## Ta(110) with 0.8 F per nm² on its terrace, etch step *TaOF + *F → TaOF2(g) (the Ta is an adatom, and takes F from the terrace), 1.23 nm² cell
r²SCAN+rVV10 results
remark: not checked against measurements
reaction energy (to the adsorbed product in its lowest form found): 0.32 eV

## gaseous CF2CFCF2, name: pentafluoroallyl radical
binary-encounter-Bethe (BEB) theory on G0W0 levels//ωB97X-D3(BJ) results
remark: not checked against measurements
total electron-impact ionization cross section at 70 eV: 9.97 Å²
total electron-impact ionization cross section at 100 eV: 10.7 Å²
total electron-impact ionization cross section at 200 eV: 9.73 Å²
total electron-impact ionization cross section at 500 eV: 6.41 Å²
total electron-impact ionization cross section at 1000 eV: 4.08 Å²

## GaAl7N8 [Cm], vanadium at the Ga position, an ordered alloy
DFT-HSE06 results
distance from the V atom to its nearest neighbour, N (charge +2): 1.81 Å
displacement of the V atom from the lattice site (charge +2): 0.02 Å
distance from the V atom to its nearest neighbour, N (charge +1): 1.86 Å
displacement of the V atom from the lattice site (charge +1): 0.05 Å
distance from the V atom to its nearest neighbour, N (charge 0): 1.95 Å
displacement of the V atom from the lattice site (charge 0): 0.06 Å

## tetragonal (P42/nmc) ZrO2 with N on 3.12% of the anion sites and F on 3.12% of the anion sites, stress-free, Zr32O60N2F2 cell
HSE06 on r²SCAN+rVV10 geometries results
remark: the same calculation in r2SCAN+rVV10 missed its lab check
energy relative to the polar Pca21 phase: 37.7 meV per formula unit